Calculated properties

Formula  Symmetry  System  Method  Remark  Result
TaN  P-6m2  Sb on N's site, rich limits set by the pure elements or spontaneous vacancies, ignoring other compounds  PBEsol on r2SCAN geometries  not checked against measurements  solution energy of Sb under Ta-rich conditions, relative to bulk Sb 8.38 eV; solution energy of Sb under N-rich conditions, relative to bulk Sb 11.05 eV
HfB2  P6/mmm, #191  vanadium dopant on a Hf site, chemical potentials bounded by the elemental phases or spontaneous vacancy formation, competing compounds not considered  RPBE on r2SCAN geometries  not checked against measurements; may not be converged with the cell's size  solution energy of V under Hf-rich conditions, relative to bulk V 1.56 eV; solution energy of V under B-rich conditions, relative to bulk V -1.37 eV
Al3Sc  Pm-3m, #221  Zr_Al, chemical potentials bounded by the elemental phases or spontaneous vacancy formation, competing compounds not considered  RPBE on r2SCAN geometries  not checked against measurements  solution energy of Zr under Al-rich conditions, relative to bulk Zr 0.98 eV; solution energy of Zr under Sc-rich conditions, relative to bulk Zr 0.40 eV
ZrN  Fm-3m  Be on N's site  RPBE on r2SCAN geometries  not checked against measurements  solution energy of Be relative to bulk Be and N2 4.07 eV
an extra Sb atom in phosphosilicate glass with one P to eight Si  -  charge 0, mean over cells' lowest sites  r2SCAN+rVV10 on r2SCAN geometries  not checked against measurements; the glass is a bond-switching model  solution energy with bulk antimony as the reference state 2.42 eV; insertion energy relative to an isolated Sb atom -0.37 eV
Nb4N3  I4/mmm, #139  Ge_Nb, lowest-energy inequivalent site  RPBE on r2SCAN geometries  not checked against measurements  Ge impurity formation energy, referenced to bulk Ge and bulk Nb 2.75 eV
ZrB2  P6/mmm, #191  one C atom captured by the B monovacancy, C coordination: 3 B, vacancy E_f included, C ref.: CH4 with H2 evolved, B ref.: pure element  RPBE on rescaled r2SCAN geometries  not checked against measurements  E_sol (no ZPE) 3.17 eV; solution energy E_sol with r²SCAN ZPE 2.62 eV
Ti2AlN  P6_3/mmc, #194  Pt_Al  RPBE on r2SCAN geometries  not checked against measurements  Pt impurity formation energy, referenced to bulk Pt and bulk Al -0.72 eV
RhAl  Pm-3m, #221  Ti_Al  PBEsol on r2SCAN geometries  not checked against measurements  Ti impurity formation energy, referenced to bulk Ti and bulk Al 0.48 eV
Mo3Si  Pm-3n  Bi on Mo's site, rich limits set by the pure elements or spontaneous vacancies, ignoring other compounds  optB86b-vdW on r2SCAN geometries  not checked against measurements  solution energy of Bi under Mo-rich conditions, relative to bulk Bi 4.96 eV; solution energy of Bi under Si-rich conditions, relative to bulk Bi 4.55 eV
RhSi  Pnma, #62  Pd_Si, chemical potentials bounded by the elemental phases or spontaneous vacancy formation, competing compounds not considered  r2SCAN  not checked against measurements  solution energy of Pd under Rh-rich conditions, relative to bulk Pd 1.35 eV; solution energy of Pd under Si-rich conditions, relative to bulk Pd 3.04 eV
V2AlC  P6_3/mmc, #194  Sb_Al  RPBE on r2SCAN geometries  not checked against measurements  Sb impurity formation energy, referenced to bulk Sb and bulk Al 0.78 eV